First-principles data

formula	space group	functional	θD from elastic constants [K]
rhombohedral CrAlGa3	R-3m	SevenNet-0 (machine-learned potential)	347.9
InBPAs	Pmm2	PET-MAD-S 1.6 (machine-learned potential)	372.6
orthorhombic Cu5Ge	Cmmm	DFT (PBEsol)	343.9
monoclinic Cs2PbZn2Te4	C2/m	DFT (PBEsol)	151.7